DFT results

crystal	symmetry	theory	result
CCl3F	Pbca, No. 61	r2SCAN+rVV10 shifted to the HSE06 gap	refractive index extrapolated to infinite wavelength 1.64; clamped-ion dielectric permittivity ε(∞) 2.69; n(589 nm) 1.66; optical birefringence (λ → ∞) 0.076; birefringence value (Δn) at λ = 589 nm 0.081; Abbe number (ν_d) 55
Tl2NpPu2S6	C2/m	r2SCAN+rVV10 shifted to the HSE06 gap	refractive index extrapolated to infinite wavelength 2.59; clamped-ion dielectric permittivity ε(∞) 6.69; n(589 nm) 3.26; optical birefringence (λ → ∞) 0.345; birefringence value (Δn) at λ = 589 nm 1.258; photon energy at which the direct absorption coefficient reaches 1 μm⁻¹ 1.85 eV
ZnB2S4O16	P21/c	r2SCAN shifted to the HSE06 gap	refractive index extrapolated to infinite wavelength 1.59; clamped-ion dielectric permittivity ε(∞) 2.54; n(589 nm) 1.60; optical birefringence (λ → ∞) 0.025; birefringence value (Δn) at λ = 589 nm 0.026; Abbe number (ν_d) 87
PdBr4Cl	P-1, No. 2	r2SCAN+rVV10 shifted to the HSE06 gap	refractive index extrapolated to infinite wavelength 2.53; clamped-ion dielectric permittivity ε(∞) 6.42; n(589 nm) 3.40; optical birefringence (λ → ∞) 0.484; birefringence value (Δn) at λ = 589 nm 1.376; photon energy at which the direct absorption coefficient reaches 1 μm⁻¹ 1.54 eV
TlMnZrF7	Cmcm, No. 63	r2SCAN+U shifted to the HSE06 gap	refractive index extrapolated to infinite wavelength 1.62; clamped-ion dielectric permittivity ε(∞) 2.63; n(589 nm) 1.64; optical birefringence (λ → ∞) 0.008; birefringence value (Δn) at λ = 589 nm 0.009; Abbe number (ν_d) 51
CsRbNa2Br4	P2/m, No. 10	r2SCAN+rVV10 shifted to the HSE06 gap	refractive index extrapolated to infinite wavelength 1.66; clamped-ion dielectric permittivity ε(∞) 2.77; n(589 nm) 1.69; optical birefringence (λ → ∞) 0.012; birefringence value (Δn) at λ = 589 nm 0.014; Abbe number (ν_d) 36
BaDy2CoO5	Pnma, No. 62	r2SCAN+U shifted to the HSE06 gap	refractive index extrapolated to infinite wavelength 2.02; clamped-ion dielectric permittivity ε(∞) 4.09; n(589 nm) 2.06; optical birefringence (λ → ∞) 0.036; birefringence value (Δn) at λ = 589 nm 0.041; Abbe number (ν_d) 35
beta-rhenium tetrachloride	P2/c, No. 13	r2SCAN+rVV10 shifted to the HSE06 gap	refractive index extrapolated to infinite wavelength 2.28; clamped-ion dielectric permittivity ε(∞) 5.20; n(589 nm) 2.50; optical birefringence (λ → ∞) 0.341; birefringence value (Δn) at λ = 589 nm 0.517; photon energy at which the direct absorption coefficient reaches 1 μm⁻¹ 2.42 eV
RbCdB3O6	C2/c, No. 15	r2SCAN shifted to the HSE06 gap	refractive index extrapolated to infinite wavelength 1.59; clamped-ion dielectric permittivity ε(∞) 2.54; n(589 nm) 1.61; optical birefringence (λ → ∞) 0.085; birefringence value (Δn) at λ = 589 nm 0.088; Abbe number (ν_d) 63
C20H28Cd3N2O20	P-1	r2SCAN+rVV10 shifted to the HSE06 gap	refractive index extrapolated to infinite wavelength 1.72; clamped-ion dielectric permittivity ε(∞) 2.96; n(589 nm) 1.76; optical birefringence (λ → ∞) 0.275; birefringence value (Δn) at λ = 589 nm 0.310; Abbe number (ν_d) 25
In2CrF5	P-1	r2SCAN+U shifted to the HSE06 gap	refractive index extrapolated to infinite wavelength 2.07; clamped-ion dielectric permittivity ε(∞) 4.29; n(589 nm) 2.24; optical birefringence (λ → ∞) 0.244; birefringence value (Δn) at λ = 589 nm 0.356; photon energy at which the direct absorption coefficient reaches 1 μm⁻¹ 1.80 eV
LaYO2Br2	P4mm, No. 99	r2SCAN+rVV10 shifted to the HSE06 gap	refractive index extrapolated to infinite wavelength 2.01; clamped-ion dielectric permittivity ε(∞) 4.04; n(589 nm) 2.05; optical birefringence (λ → ∞) 0.065; birefringence value (Δn) at λ = 589 nm 0.069; Abbe number (ν_d) 37
InClF2	P4_2/mnm, No. 136	r2SCAN shifted to the HSE06 gap	refractive index extrapolated to infinite wavelength 1.66; clamped-ion dielectric permittivity ε(∞) 2.76; n(589 nm) 1.68; optical birefringence (λ → ∞) 0.058; birefringence value (Δn) at λ = 589 nm 0.062; Abbe number (ν_d) 44
Sr6MnN5	P63/mcm	r2SCAN shifted to the HSE06 gap	refractive index extrapolated to infinite wavelength 2.39; clamped-ion dielectric permittivity ε(∞) 5.71; n(589 nm) 2.85; optical birefringence (λ → ∞) 0.091; birefringence value (Δn) at λ = 589 nm 0.541; photon energy at which the direct absorption coefficient reaches 1 μm⁻¹ 1.94 eV
CsAl3(Se2O5)3(SeO3)2	P-62c, No. 190	r2SCAN shifted to the HSE06 gap	refractive index extrapolated to infinite wavelength 1.80; clamped-ion dielectric permittivity ε(∞) 3.23; n(589 nm) 1.83; optical birefringence (λ → ∞) 0.025; birefringence value (Δn) at λ = 589 nm 0.026; Abbe number (ν_d) 38
Bi2MnBr8	C2/m	r2SCAN+U+rVV10 shifted to the HSE06 gap	refractive index extrapolated to infinite wavelength 2.31; clamped-ion dielectric permittivity ε(∞) 5.33; n(589 nm) 2.44; optical birefringence (λ → ∞) 0.186; birefringence value (Δn) at λ = 589 nm 0.217; Abbe number (ν_d) 13
RbAs2S4	P-1, No. 2	r2SCAN+rVV10 shifted to the HSE06 gap	refractive index extrapolated to infinite wavelength 2.66; clamped-ion dielectric permittivity ε(∞) 7.06; n(589 nm) 2.94; optical birefringence (λ → ∞) 0.568; birefringence value (Δn) at λ = 589 nm 0.786; photon energy at which the direct absorption coefficient reaches 1 μm⁻¹ 2.79 eV
Rb2SeCl6	Fm-3m	r2SCAN+rVV10 shifted to the HSE06 gap	refractive index extrapolated to infinite wavelength 2.09; clamped-ion dielectric permittivity ε(∞) 4.35; n(589 nm) 2.22; Abbe number (ν_d) 10; photon energy at which the direct absorption coefficient reaches 1 μm⁻¹ 3.40 eV; theoretical absorption edge offset above E_g 0.28 eV
BiSb3Te6	P2_1/m, No. 11	r2SCAN+rVV10 shifted to the HSE06 gap	refractive index extrapolated to infinite wavelength 4.79; clamped-ion dielectric permittivity ε(∞) 23.0; n(589 nm) 5.24; optical birefringence (λ → ∞) 0.641; birefringence value (Δn) at λ = 589 nm 0.696; photon energy at which the direct absorption coefficient reaches 1 μm⁻¹ 0.89 eV
Ag3Bi3ZrSe8	R-3m, No. 166	r2SCAN+rVV10 shifted to the HSE06 gap	refractive index extrapolated to infinite wavelength 3.90; clamped-ion dielectric permittivity ε(∞) 15.2; n(589 nm) 5.74; optical birefringence (λ → ∞) 0.443; birefringence value (Δn) at λ = 589 nm 1.217; photon energy at which the direct absorption coefficient reaches 1 μm⁻¹ 1.66 eV
C5H3ClCuN2O2	Pbcm, No. 57	r2SCAN+rVV10 shifted to the HSE06 gap	refractive index extrapolated to infinite wavelength 1.82; clamped-ion dielectric permittivity ε(∞) 3.31; n(589 nm) 1.88; optical birefringence (λ → ∞) 0.309; birefringence value (Δn) at λ = 589 nm 0.335; Abbe number (ν_d) 16
C15H17IO3	P-1, No. 2	r2SCAN+rVV10 shifted to the HSE06 gap	refractive index extrapolated to infinite wavelength 1.80; clamped-ion dielectric permittivity ε(∞) 3.23; n(589 nm) 1.84; optical birefringence (λ → ∞) 0.144; birefringence value (Δn) at λ = 589 nm 0.156; Abbe number (ν_d) 23
Tl2V5O13	I4mm, No. 107	r2SCAN+U shifted to the HSE06 gap	refractive index extrapolated to infinite wavelength 2.10; clamped-ion dielectric permittivity ε(∞) 4.41; n(589 nm) 2.26; optical birefringence (λ → ∞) 0.095; birefringence value (Δn) at λ = 589 nm 0.001; photon energy at which the direct absorption coefficient reaches 1 μm⁻¹ 2.59 eV
Sr2PtZrO6	Fm-3m, No. 225	r2SCAN shifted to the HSE06 gap	refractive index extrapolated to infinite wavelength 2.13; clamped-ion dielectric permittivity ε(∞) 4.56; n(589 nm) 2.19; Abbe number (ν_d) 30; photon energy at which the direct absorption coefficient reaches 1 μm⁻¹ 4.21 eV; theoretical absorption edge offset above E_g 0.63 eV